At the rev-vdW-DF2 with HSE06 band edges level, arsenic in an interstitial position (As_i) in ordered GeSe0.25S0.75 in P-1, #2 (ordered structure, atoms exchanged with the bulk elements) (remark: a lower state may be missing; not checked against measurements) shows a formation energy with the Fermi level at midgap of 1.40 eV and a most stable charge state with the Fermi level at midgap of -1 e.
At the B3LYP-D4/C-PCM level, TS2, aqueous HCl attack cleaving Nb-N in the cluster NbO(OH)2-NHNbO(OH)2 (oxidized surface of a nitride of Nb) (3 further explicit waters, etchant at 1 mol/L, its parts already together, a path on which the metal first binds the new group; at this point: Nb-N breaks and H transfer) shows a distance between the central Nb and the leaving N of 3.091 Å and an imaginary frequency magnitude of 47 1/cm.
At the PBE0-D3(BJ)/SMD//B3LYP-D4 level, the reaction of SiF3(SiH(SiH3)2) with H2O2 in water to give SiF3(OSiH(SiH3)2) and H2O (undissociated species, c = 1 mol/L, pure H2O as implicit solvent only) (remark: checked against only a few measurements) shows a reaction Gibbs energy Δ_rG at 25 °C of -487.4 kJ mol⁻¹.
According to PBEsol ΔSCF on r2SCAN+rVV10 geometries, a Si atom (in Cl4H3N2Si2; bonded to 3 Cl and Si) of the adsorbed product of the step N-Si(SiCl3)Cl2* + N2H4 → N-Si(SiCl3)Cl(NHNH2)* + HCl (earlier: Si2Cl6 binds at N-H and loses Cl as HCl; SiCl3 = trichlorosilyl) on β-Si3N4(0001) slab terminated by 6.0 NH2 and 6.0 NH per square nanometer of surface (at a coverage of 0.67/nm²) (remark: its lab check passed, but had no case like this; the product may have lower forms) has a Si 2p3/2 binding energy (referenced to the vacuum level of the adsorbate-free surface, calibrated to one measured line) of 107.10 eV and a Si 2p3/2 relative binding energy (substrate line set to zero) of 2.55 eV.